Simulation summary

r2SCAN+rVV10 gives the reaction Ge-Se + H2O → Ge-OH + H-Se of one molecule with one Ge-Se bond in GeSe in non-crystalline form (one 2.4-Å bond, selected as giving a low product energy, whose attacked Ge carries 4 Se and whose leaving Se carries 2 Ge set at 94° to the bond, molecule beside it prior to reaction) (remark: a learned potential made the glass) a Bader atomic charge Q of the attacked germanium centre of 0.97 e, a net Bader charge on the departing Se of -0.50 e, a QTAIM charge of the molecule's O atom of -1.29 e and an AIM charge on the hydrogen atom being transferred of 0.62 e.
r2SCAN+rVV10 predicts that the reaction Ge-S + H2S → Ge-SH + H-S of one molecule with one Ge-S bond in GeS<sub>2</sub> in non-crystalline form (product of attack on a representative 2.21 Å Ge–S bond, attacked Ge initially coordinated by 4 S, leaving S by 2 Ge at 98° to that bond) (remark: a learned potential made the glass) has a Bader atomic charge Q of the attacked germanium centre of 1.34 e, a net Bader charge on the departing S of -0.31 e, a QTAIM charge of the molecule's S atom of -0.32 e and an AIM charge on the hydrogen atom being transferred of -0.02 e.
r2SCAN+rVV10 gives the reaction Ge-O + HBr → Ge-Br + H-O of one molecule with one Ge-O bond in amorphous GeO2 (at one 1.75 Å bond picked as typical, with the attacked Ge bonded to 4 O, and the leaving O to 2 Ge at an angle of 135° to the bond, in the product) (remark: a learned potential made the glass; the attacked bond doesn't fully break) a Bader atomic charge Q of the attacked germanium centre of 2.34 e, a net Bader charge on the departing O of -1.26 e, a QTAIM charge of the molecule's Br atom of -0.41 e and an AIM charge on the hydrogen atom being transferred of 0.65 e.
r2SCAN+rVV10 gives the reaction Ge-Se + H2O → Ge-OH + H-Se of one molecule with one Ge-Se bond in GeSe<sub>2</sub> in non-crystalline form (transition structure for scission of a representative 2.4 Å bond in a 101° Ge–Se–Ge bridge, target Ge bound to 4 Se, departing Se to 2 Ge) (remark: a learned potential made the glass; the highest of 2 saddles) a Bader atomic charge Q of the attacked germanium centre of 1.15 e, a net Bader charge on the departing Se of -0.67 e, a QTAIM charge of the molecule's O atom of -1.28 e and an AIM charge on the hydrogen atom being transferred of 0.63 e.